cleavage of one Cl atom from adsorbed SiCl3I to form SiCl2I* and Cl* on the Sc/Si termination of ScSi(010) (axes chosen so that c < a < b) / harmonic transition-state theory on optB88-vdW//rev-vdW-DF2 (remark: the same calculation in rev-vdW-DF2 missed its lab check on barriers; it probably has a faster way to split; only an estimate, as no saddle converged; a reactant or product has no intact minimum) / log10 of the reverse reaction rate per site in s⁻¹ at unit coverages and 300 °C -25.0
*Al(CH3)3Cl → *Al(CH3)3 + *Cl over Ru(0001) / harmonic transition-state theory on optB88-vdW//rev-vdW-DF2 (remark: the same calculation in rev-vdW-DF2 missed its lab check on barriers; only an estimate, as no saddle converged) / log10 of the reverse reaction rate per site in s⁻¹ at unit coverages and 300 °C 12.5
reaction Ir(MeCp)(chd)* → Ir(chd)* + (MeCp)* on Ir(111) precovered with 5.6 CO per nm², 1.61 nm² cell, chd: 1,3-cyclohexadiene / harmonic transition-state theory on RPBE//rev-vdW-DF2 (remark: DFT didn't follow the whole path) / log10 of the reverse reaction rate per site in s⁻¹ at unit coverages and 300 °C -10.5
reaction Co(EtCp)* + O* → Co(cyclo[C(CHCH3)CHCHCHCH])* + OH* on Co(0001) / harmonic transition-state theory on optB88-vdW//rev-vdW-DF2 (remark: the same calculation in rev-vdW-DF2 missed its lab check on barriers; an adsorbate's ring lies on the surface, and has nearly left its metal) / log10 of the reverse reaction rate per site in s⁻¹ at unit coverages and 300 °C 9.4